Computed values

zirconium(IV) silicate in I4$_{1}$/amd, tetragonal, P-Al pair (PSi–AlSi), charge +1, spin 1/2, about Cs symmetry, nucleus: P with 4 O at 1.54 Å, part of the defect, 5.24 Å from the atom with the most spin
functional: PBEsol on HSE06 geometries
remark: the isotropic part lacks core polarization; in a test radical the isotropic part was over 25% off the all-electron value
isotropic ³¹P hyperfine coupling constant: -0.91 MHz
dipolar ³¹P hyperfine coupling T (A∥ = A$_{iso}$ + 2T): 0.16 MHz

zincblende indium monophosphide in F$\bar{4}$3m, cubic, C-C pair (CP–CP), charge +1, spin 1/2, about Cs symmetry, nucleus: P with 4 In at 2.55 to 2.57 Å, 2.55 Å from the atom with the most spin, mean of 2 alike
functional: r²SCAN on HSE06 geometries
remark: this charge is never the stable one; the isotropic part lacks core polarization
isotropic ³¹P hyperfine coupling constant: 81.9 MHz
dipolar ³¹P hyperfine coupling T (A∥ = A$_{iso}$ + 2T): 13.4 MHz

zincblende gallium monophosphide, P-site Sn (SnP), charge +1, spin 1, about C3v symmetry, nucleus: P with 4 Ga at 2.34 to 2.36 Å, 3.9 Å from the atom with the most spin, mean of 3 alike
functional: PBEsol on HSE06 geometries
remark: the ground state is unsure; the isotropic part lacks core polarization; in a test radical the isotropic part was over 25% off the all-electron value
isotropic ³¹P hyperfine coupling constant: 3.75 MHz
dipolar ³¹P hyperfine coupling T (A∥ = A$_{iso}$ + 2T): 3.63 MHz

4H-carborundum, Sc-P pair (ScSi–PSi), 4H polytype, charge +1, spin 1/2, on the quasi-cubic site of Si and the quasi-cubic site of Si, about C1 symmetry, nucleus: P with 4 C at 1.75 to 1.83 Å, part of the defect, 5.14 Å from the atom with the most spin
functional: hybrid DFT (HSE06)
remark: the isotropic part lacks core polarization
isotropic ³¹P hyperfine coupling constant: 1.37 MHz
dipolar ³¹P hyperfine coupling T (A∥ = A$_{iso}$ + 2T): 0.31 MHz

zircon-type hafnium(IV) silicate, P-N pair (PSi–NO), charge +1, spin 1/2, about Cs symmetry, nucleus: P with 3 O at 1.54 Å and 1 N at 1.63 Å, part of the defect, 1.63 Å from the atom with the most spin
functional: DD-PBE0 on HSE06 geometries
remark: the isotropic part lacks core polarization
isotropic ³¹P hyperfine coupling constant: -89.0 MHz
dipolar ³¹P hyperfine coupling T (A∥ = A$_{iso}$ + 2T): -2.20 MHz